Computed values

a-InGaZnO₄ at a low density of 4.75 g/cm³, Zn atom (bonded to 4 O; 2.58 Å from the defect) at interstitial H (charge +1; as a hydroxyl; nearest metals Zn at 2.5 Å, Ga at 2.6 Å, Zn at 2.6 Å, In at 2.6 Å and In at 2.8 Å) by r2SCAN (remark: not checked against measurements; a learned potential made the glass; without the cell's charged background, about 0.2 eV higher per unit of positive charge; with the core hole its sign may differ) => initial-state Zn 1s binding-energy shift (relative to its element's mean in the defect-free film) 0.17 eV, initial-state Zn 1s binding-energy shift (relative to the same atom without the defect) 0.37 eV
amorphous oxide of Ga and Zn in the atomic ratio 1:2, Zn atom (bonded to 4 O; 2.63 Å from the defect) at an O vacancy holding two H (charge +2; as one H on metal and a hydroxyl; the missing O was bonded to 1 Ga and 3 Zn; nearest metals Ga at 1.9 Å, Zn at 1.9 Å, Zn at 2.1 Å, Zn at 2.8 Å and Zn at 3.3 Å) by r2SCAN (remark: not checked against measurements; a learned potential made the glass; without the cell's charged background, about 0.2 eV higher per unit of positive charge; with the core hole its sign may differ) => initial-state Zn 1s binding-energy shift (relative to its element's mean in the defect-free film) -0.30 eV, initial-state Zn 1s binding-energy shift (relative to the same atom without the defect) 0.10 eV